{"compound": "clean Pt(111)", "system": "one impact of a neutral 6.8 eV Xe atom, approach at 30° from perpendicular, extrapolated incoming path passing two first-layer Pt atoms at 0.68 and 1.95 Å, target temperature 0 K, depth increasing inward from the highest host atom", "method": "r2SCAN molecular dynamics", "remark": "one trajectory, not a mean", "slab kinetic energy at 354.2 fs [eV]": 2.23}
{"compound": "Si(100)-(2×1), with one F on each dimer atom", "system": "one impact of a neutral 5 eV H atom, incident along the normal, on a line that passes 1.31 Å from Si 2.5 Å below the top and 0.63 Å from Si 3.9 Å below the top, slab at 0 K, depths below the host's highest atom, negative above it", "method": "r2SCAN molecular dynamics", "remark": "one trajectory, not a mean", "slab kinetic energy at 86.8 fs [eV]": 0.29}
{"compound": "clean W(100)", "system": "one impact of a neutral 25 eV He atom, θ = 0° from the surface normal, impact parameter b = 1.87 Å (W, top layer) and 0.60 Å (W, depth 1.5 Å), T_slab = 0 K, depth = 0 at the topmost host atom, negative above", "method": "r2SCAN molecular dynamics", "remark": "one trajectory, not a mean", "slab kinetic energy at 0.4 fs [eV]": 0.00, "slab kinetic energy at 2.3 fs [eV]": 0.00, "slab kinetic energy at 4.1 fs [eV]": 0.00, "slab kinetic energy at 6.1 fs [eV]": 0.00, "slab kinetic energy at 8 fs [eV]": 0.00, "slab kinetic energy at 10.1 fs [eV]": 0.01}